## 2H-SiGe
GFN1-xTB (tight binding) results
energy relative to the I-4m2 phase: 22.77 meV per atom

## SiGa (P63/mmc)
r2SCAN results
remark: doubtful: it includes the strain energy of another functional's geometry
energy relative to the I-4m2 phase: 52.67 meV per atom